DFT results

Compound; Space group; Functional; Result
Ni2VS3; P21/m; r2SCAN+rVV10; "ρλ product along the least favorable axis 114 ×10⁻¹⁶ Ω m²; transport spin polarisation 22 %"
CoNiGe2; Pmc21; r2SCAN meta-GGA; ρλ product along the least favorable axis 50.8 ×10⁻¹⁶ Ω m²